Calculated properties

According to r²SCAN, BaPtO3 in C2/m, #12 (remark: doubtful) has a hole conductivity effective mass (directional harmonic mean) of 2.087 mₑ.
At the r²SCAN level, the (11-20) surface of Mg3Au2Ag2 in R-3m (9.2 Å film) shows an average nearest-neighbor distance of 2.751 angstrom, a distance between the top and bottom atomic planes of the slab of 7.051 angstrom and a shortest nearest-neighbor distance of 2.672 angstrom.
At the r2SCAN+rVV10 level, the (110) surface of RuPt in P4/mmm (5.7 Å film) shows a D(E) averaged from about 0.2 eV below to about 0.2 eV above EF of 1.310 states/eV per atom.
At the HSE06 level, the (001) surface of Ni4Al in Imma (11.9 Å film) (remark: doubtful) shows a WF of 3.97 eV.
At the LDA level, the (001) face of LaBi2Sb2 in Cmcm, #63 (9.5 Å film) (remark: doubtful) shows a D(E) averaged from about 0.2 eV below to about 0.2 eV above EF of 0.345 states/eV per atom.
According to LDA, a neutral Cd interstitial in CdHg2SeTe2 in Cm (36-atom cell) has a calculated occupied-unoccupied gap of 0.000 eV.
According to mTASK, Cu substituting for Mg in wolframite-type MgWO4 in P2/c (25% Cu) has a M_tot per cell of 1 μB and a largest local spin magnetic moment μ_spin of 0.733 μB.
According to r2SCAN+SOC, the (101) face of TaAs2 in I4/mmm, #139 (9.5 Å film) has a WF of 4.92 eV.
According to rev-vdW-DF2, the (101) face of Cr3Mn4 in I4/mmm, #139 (8.2 Å film) has a WF of 4.52 eV.
According to HSE06, a neutral missing silicon atom (site 6 of 7) in ordered Sn0.5Si3.5C in Cm, #8 (30-atom cell) has a D(E) averaged from about 0.4 eV below to about 0.4 eV above EF of 0.020 states/eV per atom.
At the r²SCAN level, a neutral Y interstitial in La2YGaN in P4/mmm (30-atom cell, from the pure elements) (remark: doubtful: the cell's symmetry or starting geometry may have kept it from a lower structure) shows a defect formation enthalpy ΔHf of 3.70 eV.
According to HSE06, NaLiPbGeCl6 in R3, #146 has a calculated band gap of 4.73 eV.
According to BEEF-vdW, a (110)-oriented film of Fe5WSi4 (about 8 Å thick (on the ordered crystal's own axes)) has a WF of 5.05 eV.
According to HISS, a neutral Li vacancy in a sheet of LiZnCl3 (40-atom cell) (remark: doubtful) has an electron affinity χ of 8.50 eV.
At the r²SCAN level, InAl3Sb4 in P-4m2 shows a lattice parameter a of 4.433 angstrom and a lattice parameter c of 12.54 angstrom.
At the r2SCAN+rVV10 level, Au substituting for Rh in Mg4RhCu3 in P4/mmm (1 in 4) shows a D(E) averaged from about 0.4 eV below to about 0.4 eV above EF of 0.342 states/eV per atom.
According to r²SCAN, a sulfur-for-nitrogen substitution in PdCu3N in Pm-3m, #221 (1 in 8) has a D(E) averaged from about 0.4 eV below to about 0.4 eV above EF of 0.150 states/eV per atom.
According to GGA-PBEsol, a molybdenum-for-scandium substitution (next to 5 As and 1 Te) in Sc4As3Te in Cmmm, #65 (1 in 16) has a ΔE_sub of 3.68 eV.
At the HISS+SOC level, the (110) face of chalcopyrite Ga0.5Al0.5As in I-42d, #122 (18.0 Å film) shows a calculated band gap of 1.78 eV.
According to MACE-MPA-0 (machine-learned potential), neutral antisite selenium on the sulfur sublattice in ordered ZnS0.25Se0.75 in I-42m, #121 (32-atom cell, from the pure elements) has a defect formation enthalpy ΔHf of 0.17 eV.
At the LDA level, Pb substituting for Pd in PdNiGe in P4/nmm (1 in 8) shows a D(E) averaged from about 0.4 eV below to about 0.4 eV above EF of 0.405 states/eV per atom.
According to HSE06+BSE, Ba2ZrSnO6 in Fm-3m has a refractive index n at 589 nm with electron-hole interaction of 2.154.
According to GGA-PBEsol, a phosphorus-for-selenium substitution (site 1 of 6) in Cd4GeSe6 in Cc, #9 (1 in 24) has a M_tot per cell of 1 μB and a largest local spin magnetic moment μ_spin of 0.282 μB.
At the HSE06 level, a nitrogen-for-oxygen substitution (next to 2 Ca and 4 Sr) in ordered Sr0.5Ca0.5O in P4/mmm, #123 (1 in 16) (remark: doubtful: the run may have ended in a false, metastable or unconverged electronic or spin state) shows a calculated widest band gap in the vicinity of the Fermi level of 2.848 eV and a calculated occupied-unoccupied gap of 0.000 eV.